When a magnesium-for-sodium substitution (Mg(Na)) in AlNaSi (P4/nmm) (25% Mg doping) is calculated with PBEsol, the electronic density of states near the Fermi level (within about 0.4 eV) is 0.228 states/eV per atom.
When the wurtzite HgSe (11-20) surface (4.4 Å thin film) is calculated with PBE, the CBM depth below vacuum is 4.14 eV.
When GeSiO4 (P21) is calculated with PBE, the mass per unit volume is 2.946 g/cm³, the ⟨d_NN⟩ is 1.673 angstrom, the unit-cell edge length a is 5.080 angstrom, the lattice constant b is 5.116 angstrom, the unit cell dimension c is 7.144 angstrom and the conventional unit cell angle β is 90.28 degrees.
When GaAl3In4O12 (R3) is calculated with MACE-MPA-0 (machine-learned potential), the formation energy per atom is -2.25 eV atom⁻¹.
When the (110) surface of Cs2SiF6 (Fm-3m) (9.4 Å film) is calculated with HSE06@PBE, the CBM depth below vacuum is 1.16 eV.
We ran MACE-MPA-0 (machine-learned potential) on Y3ScIn2N6 (Pmmm) and found that its shear sound speed (polycrystalline) is 4.047 km s⁻¹ and its θ_D from elastic constants is 557.0 K.
We ran PBEsol on ZrHf (P-6m2) and found that its volume per atom is 22.1 A^3/atom.
When a sheet of WSeTe (P63mc) (3 layers) is calculated with PBE+D3(BJ) (remark: doubtful), the CBM depth below vacuum is 3.18 eV.